Computed values

With r²SCAN, we obtain for interstitial H paired with Si at the Hf position in monoclinic HfO2 (charge -1, C1 symmetry, atom: the defect's H, with 1 Si as neighbours) a highest single-atom vibrational wavenumber with all other atoms frozen of 2695 1/cm, a single-atom vibrational frequency along the axis of intermediate stiffness with all other atoms frozen of 930 1/cm and a single-atom vibrational frequency in the softest direction with all other atoms frozen of 889 1/cm. Calculations on C at the O position in α-quartz O2Si (P3_221) (charge 0, C1 symmetry, atom: the defect's C, with 2 Si as neighbours) with PBEsol at r²SCAN's lattice yield a highest single-atom vibrational wavenumber with all other atoms frozen of 986 1/cm. With RPBE at r²SCAN's lattice, we obtain for P at the Si position paired with Hf at the Si position in β-N4Si3 (charge +1, C1 but nearly Cs symmetry, atom: the defect's P, with 4 N as neighbours) a highest single-atom vibrational wavenumber with all other atoms frozen of 659 1/cm. Calculations on interstitial O paired with a substitutional Al atom in Si (charge +1, C2v symmetry, atom: the defect's O, with 1 Al and 2 Si as neighbours) with r²SCAN yield a highest single-atom vibrational wavenumber with all other atoms frozen of 558 1/cm, a single-atom vibrational frequency along the axis of intermediate stiffness with all other atoms frozen of 474 1/cm and a single-atom vibrational frequency in the softest direction with all other atoms frozen of 249 1/cm. Calculations on interstitial O paired with B at the C position in 4H-CSi (P6_3mc) (4H polytype, charge -1, Cs symmetry, atom: the defect's B, with 1 O and 3 Si as neighbours) with r²SCAN yield a highest single-atom vibrational wavenumber with all other atoms frozen of 961 1/cm, a single-atom vibrational frequency along the axis of intermediate stiffness with all other atoms frozen of 839 1/cm and a single-atom vibrational frequency in the softest direction with all other atoms frozen of 756 1/cm. Calculations on a vacancy on the Ga sublattice paired with O at the N position in GaN (charge -2, Cs symmetry, atom: the defect's O, with 3 Ga as neighbours) with r²SCAN yield a highest single-atom vibrational wavenumber with all other atoms frozen of 585 1/cm, a single-atom vibrational frequency along the axis of intermediate stiffness with all other atoms frozen of 566 1/cm and a single-atom vibrational frequency in the softest direction with all other atoms frozen of 312 1/cm. Calculations on N on O's site in monoclinic ZrO2 (P21/c) (charge -1, at a 4-fold site of O, C1 symmetry, atom: the defect's N, with 4 Zr and 1 O as neighbours) with HSE06 at r²SCAN's lattice yield a highest single-atom vibrational wavenumber with all other atoms frozen of 636 1/cm. With RPBE at r²SCAN's lattice, we obtain for F at the O position in monoclinic GaInO4Zn (P2/m) (Ga and Zn ordered in rows, charge +1, Cs symmetry, atom: the defect's F, with 1 Zn and 3 In as neighbours) a highest single-atom vibrational wavenumber with all other atoms frozen of 355 1/cm. Calculations on interstitial H paired with P at the Se position in 2H-Se2W (P6_3/mmc) (2H polytype, at the measured lattice, charge 0, C3v symmetry, atom: the defect's H, with 1 P as neighbours) with r²SCAN yield a highest single-atom vibrational wavenumber with all other atoms frozen of 2407 1/cm, a single-atom vibrational frequency along the axis of intermediate stiffness with all other atoms frozen of 628 1/cm and a single-atom vibrational frequency in the softest direction with all other atoms frozen of 624 1/cm.